DFT results

At the r2SCAN meta-GGA level, ZrNiGe half-Heusler shows a ν of the strongest IR band of 249 cm⁻¹, an integrated molar absorption coefficient of the strongest IR band of 840 km/mol, a sum of IR intensities of 895 km/mol and a highest polar LO phonon frequency of 279 cm⁻¹.
At the r2SCAN meta-GGA level, Y2ZnS4 (Pnma) shows a ν of the strongest IR band of 214 cm⁻¹, an integrated molar absorption coefficient of the strongest IR band of 690 km/mol, a sum of IR intensities of 3477 km/mol and a highest polar LO phonon frequency of 377 cm⁻¹.
At the r2SCAN+rVV10 and r2SCAN level, Ba2Sr2As2O (I4/mmm) shows a ν of the strongest IR band of 328 cm⁻¹, an integrated molar absorption coefficient of the strongest IR band of 1237 km/mol, a sum of IR intensities of 3314 km/mol and a highest polar LO phonon frequency of 362 cm⁻¹.
According to r2SCAN+rVV10 and r2SCAN, Ba2ScGaTe5 (Cmc2_1) has a ν of the strongest IR band of 155 cm⁻¹, an integrated molar absorption coefficient of the strongest IR band of 764 km/mol, a sum of IR intensities of 2108 km/mol and a highest polar LO phonon frequency of 240 cm⁻¹.
According to r2SCAN+U and HSE06, FeIn2SbO7 (Imma) has a ν of the strongest IR band of 398 cm⁻¹, an integrated molar absorption coefficient of the strongest IR band of 1200 km/mol, a sum of IR intensities of 8967 km/mol and a highest polar LO phonon frequency of 864 cm⁻¹.
According to r2SCAN meta-GGA, WZ aluminum arsenide has a ν of the strongest IR band of 357 cm⁻¹, an integrated molar absorption coefficient of the strongest IR band of 439 km/mol, a sum of IR intensities of 692 km/mol and a highest polar LO phonon frequency of 398 cm⁻¹. Experimentally, AlAs (F-43m) has a zone-centre LO phonon of 404 cm⁻¹ (298 K, approximate value, Raman scattering).
According to r2SCAN+rVV10 and r2SCAN, Si2Se3S (Cm) has a ν of the strongest IR band of 432 cm⁻¹, an integrated molar absorption coefficient of the strongest IR band of 991 km/mol, a sum of IR intensities of 1963 km/mol and a highest polar LO phonon frequency of 566 cm⁻¹.
According to r2SCAN and HSE06, BaMn2O4(O2)2 (Fddd) has a ν of the strongest IR band of 435 cm⁻¹, an integrated molar absorption coefficient of the strongest IR band of 4615 km/mol, a sum of IR intensities of 7141 km/mol and a highest polar LO phonon frequency of 1150 cm⁻¹.
At the r2SCAN meta-GGA level, ScGa3N4 (Cm) shows a ν of the strongest IR band of 490 cm⁻¹, an integrated molar absorption coefficient of the strongest IR band of 2383 km/mol, a sum of IR intensities of 8222 km/mol and a highest polar LO phonon frequency of 739 cm⁻¹.
At the r2SCAN meta-GGA level, tristrontium tungstate (Sr3WO6) (P2_1/c) shows a ν of the strongest IR band of 308 cm⁻¹, an integrated molar absorption coefficient of the strongest IR band of 1282 km/mol, a sum of IR intensities of 9988 km/mol and a highest polar LO phonon frequency of 705 cm⁻¹.
At the r2SCAN+rVV10 and r2SCAN level, GaC4N2H4Cl3 (C2/c) shows a ν of the strongest IR band of 143 cm⁻¹, an integrated molar absorption coefficient of the strongest IR band of 225 km/mol, a sum of IR intensities of 1416 km/mol and a highest polar LO phonon frequency of 3204 cm⁻¹.
At the r2SCAN meta-GGA level, CaSi(BO3)2 (R-3) shows a ν of the strongest IR band of 1266 cm⁻¹, an integrated molar absorption coefficient of the strongest IR band of 4516 km/mol, a sum of IR intensities of 9156 km/mol and a highest polar LO phonon frequency of 1439 cm⁻¹.
At the r2SCAN meta-GGA level, BaMgTaN3 (Cmcm) shows a ν of the strongest IR band of 366 cm⁻¹, an integrated molar absorption coefficient of the strongest IR band of 2796 km/mol, a sum of IR intensities of 8874 km/mol and a highest polar LO phonon frequency of 858 cm⁻¹.
At the r2SCAN+rVV10 and r2SCAN level, Mg3GeTe4 (I-42m) shows a ν of the strongest IR band of 246 cm⁻¹, an integrated molar absorption coefficient of the strongest IR band of 568 km/mol, a sum of IR intensities of 1972 km/mol and a highest polar LO phonon frequency of 280 cm⁻¹.
According to r2SCAN+rVV10 and r2SCAN, Ba2ScAlTe5 (Cmc21) has a ν of the strongest IR band of 155 cm⁻¹, an integrated molar absorption coefficient of the strongest IR band of 662 km/mol, a sum of IR intensities of 2392 km/mol and a highest polar LO phonon frequency of 358 cm⁻¹.
According to r2SCAN meta-GGA, Ag2HgGeS4 (Pc) has a ν of the strongest IR band of 371 cm⁻¹, an integrated molar absorption coefficient of the strongest IR band of 343 km/mol, a sum of IR intensities of 2186 km/mol and a highest polar LO phonon frequency of 392 cm⁻¹.
According to r2SCAN+rVV10 and r2SCAN, Ba2MgP2 (Cmc2_1) has a ν of the strongest IR band of 288 cm⁻¹, an integrated molar absorption coefficient of the strongest IR band of 496 km/mol, a sum of IR intensities of 2675 km/mol and a highest polar LO phonon frequency of 335 cm⁻¹.
At the r2SCAN meta-GGA level, scheelite-type samarium arsenate shows a ν of the strongest IR band of 783 cm⁻¹, an integrated molar absorption coefficient of the strongest IR band of 1646 km/mol, a sum of IR intensities of 4213 km/mol and a highest polar LO phonon frequency of 891 cm⁻¹.
According to r2SCAN+U and HSE06, ErCrO4 (I4_122) has a ν of the strongest IR band of 771 cm⁻¹, an integrated molar absorption coefficient of the strongest IR band of 2220 km/mol, a sum of IR intensities of 5684 km/mol and a highest polar LO phonon frequency of 951 cm⁻¹.
At the r2SCAN+rVV10 and r2SCAN level, PrTeCl (P4/nmm) shows a ν of the strongest IR band of 150 cm⁻¹, an integrated molar absorption coefficient of the strongest IR band of 306 km/mol, a sum of IR intensities of 744 km/mol and a highest polar LO phonon frequency of 249 cm⁻¹.
According to r2SCAN meta-GGA, lanthanum fluoride (LaF3) (P6_3/mmc) has a ν of the strongest IR band of 149 cm⁻¹, an integrated molar absorption coefficient of the strongest IR band of 643 km/mol, a sum of IR intensities of 1320 km/mol and a highest polar LO phonon frequency of 462 cm⁻¹.
At the r2SCAN+rVV10 and r2SCAN level, BaYAgS3 (P2_1/m) shows a ν of the strongest IR band of 181 cm⁻¹, an integrated molar absorption coefficient of the strongest IR band of 669 km/mol, a sum of IR intensities of 2288 km/mol and a highest polar LO phonon frequency of 309 cm⁻¹.
At the r2SCAN and HSE06 level, LaAu2(SO4)4 (C2/m) shows a ν of the strongest IR band of 1120 cm⁻¹, an integrated molar absorption coefficient of the strongest IR band of 4347 km/mol, a sum of IR intensities of 18310 km/mol and a highest polar LO phonon frequency of 1277 cm⁻¹.
At the r2SCAN+rVV10 and r2SCAN level, Sb4Se3S3 (P2_1/m) shows a ν of the strongest IR band of 94 cm⁻¹, an integrated molar absorption coefficient of the strongest IR band of 1945 km/mol, a sum of IR intensities of 6425 km/mol and a highest polar LO phonon frequency of 328 cm⁻¹.